Crystal, Space group, System, Functional, Theoretical gap between the highest occupied and lowest unoccupied levels [eV]
SnSi5Ge6, Pmm2, "Bi_Ge defect (site 4 of 4), 1 of 12 replaced", r2SCAN, 0.000
CdHgSSe, R3m, "As_Se defect, x_As = 25%", PBEsol, 0.000